Calculated properties

At the PBE0-D3(BJ)//ωB97X-D3(BJ) level, dissociative electron attachment to gas-phase FeH2 yielding FeH⁻ + H (remark: not checked against measurements) shows a thermodynamic threshold energy at 0 K of 1.94 eV.